compound, space group, system, method, "d_min(Ru–Se), q = -1 [angstrom]", "Δr(Ru) from the lattice site, q = -1 [angstrom]"
MgSe2Zn, "P-4m2, tetragonal", "Zn-site Ru (Ru_Zn), an ordered alloy", DD-RSH-CAM, 2.57, 0.00